Calculated properties

Aurivillius-phase SrBi2Ta2O9 (Cmc21), Si on Bi's site
functional: r2SCAN meta-GGA
distance from the Si atom to its nearest neighbour, O (charge +1): 1.64 Å
displacement of the Si atom from the lattice site (charge +1): 1.80 Å